Calculated properties

La3Ni2O6 (I4/mmm) by HSE06 (remark: doubtful: it includes the strain energy of another functional's geometry) -> formation energy -2.7 eV/atom
Na3Ca3AsSb2 (No. 189) by r2SCAN -> lowest optical phonon at the zone centre (negative if imaginary) 75.34 cm⁻¹
CaPdAgSi2 (No. 119) by PET-OMAD-S (machine-learned potential) -> lowest optical phonon at the zone centre (negative if imaginary) 106.2 cm⁻¹
Cr3Ge (Pm-3n), -4.5% biaxial strain in the (111) plane by HSE06 -> calculated band gap 0.0 eV [expt.: unstrained Cr3Ge (A15, Pm-3n): band gap = 0 eV (a metal, no gap)]
CsCl-type CoGa, +2% [001] uniaxial strain by SG4 (remark: doubtful: the average over energy may be far from the value at the Fermi level itself, and can even change the other way) -> density of states within about 0.2 eV of the Fermi level 0.613 states/eV per atom, mean Fermi velocity 2.851 10⁵ m/s
Ti3Mo2Pt (No. 123), under 6 GPa pressure by rev-vdW-DF2 -> density of states within about 0.2 eV of the Fermi level 0.980 states/eV per atom
Y2FeZnC (No. 123) by PBEsol+DMFT -> largest lasting moment of a d shell in the paramagnet 0.330 μB, largest instantaneous moment of a d shell 1.809 μB, mass enhancement of the quasiparticles 1.318
PbSn4SeTe4 (I4mm), +3% biaxial strain in the (100) plane by HSE06 -> volume 33 Å³/atom
AuPbAs (No. 160) by HSE06 (remark: doubtful: it includes the strain energy of another functional's geometry) -> formation energy 0.1 eV/atom
ScAuO2 (No. 166), biaxial ε_∥ = +2%, (0001) plane by AM05 -> calculated band gap 2.0 eV
HfV2C3 (No. 164) by BEEF-vdW -> formation energy -0.6 eV/atom
Cu4As (I4/m), -1.2% uniaxial strain along [110] by PBEsol -> calculated band gap 0.0 eV
NbPO5 (P4/nmm), +1.6% biaxial strain in the (100) plane by r2SCAN -> energy relative to the unstrained cell 4.461 meV/atom, mean in-plane stress, positive in tension 3.518 GPa
karelianite (V2O3), +2.4% axial strain along [0001] at fixed cross-section by SevenNet-0 (machine-learned potential) (remark: without LO-TO splitting) -> highest zone-center phonon 598 cm-1
Ti4WCo3 (P4/mmm) by r2SCAN+rVV10 -> volume 14 Å³/atom
Ta2TiW5 (No. 25) by HSE06 -> formation energy 0.1 eV/atom